Simulation summary

formula & system & method & remark & segregation energy relative to a substitutional site in bulk RuAl (negative = favorable segregation) [eV] \\
\hline
Cu substituting for Al at the Σ5 (210)[001] symmetric tilt grain boundary in RuAl with the CsCl structure & solute on the Al site 2.7 Å away from the interface plane, boundary area of 1.19 nm² per solute atom & r2SCAN meta-GGA & not checked against measurements & -0.25 \\